formula	symmetry	system	method	remark	binding energy of interstitial F to the vacancy (positive if they attract, without zero-point energy) [eV]	binding energy of interstitial F to the vacancy (positive if they attract, with zero-point energy from r2SCAN) [eV]
TiN	Fm-3m	F bound to the Ti vacancy, F adjacent to 3 Ti and 4 N	RPBE on rescaled r²SCAN geometries	not checked against measurements	1.81	1.83